DFT results

Pt on the Sb site in rhombohedral Sb2Te3 was studied in r2SCAN+rVV10, where its distance from the Pt atom to its nearest neighbour, Te (charge +1) equals 2.73 Å, its displacement of the Pt atom from the lattice site (charge +1) equals 0.32 Å, its distance from the Pt atom to its nearest neighbour, Te (charge -1) equals 2.69 Å and its displacement of the Pt atom from the lattice site (charge -1) equals 0.16 Å.